## monoclinic ZrO2 (P21/c), Mg on Zr's site, charge -1, spin 1/2, about C1 symmetry
PBEsol on HSE06 geometries results
remark: this charge is never the stable one
total spin population on the Mg atoms: 0.00 electrons
total spin population on the O atoms: 1.04 electrons
total spin population on the Zr atoms: -0.04 electrons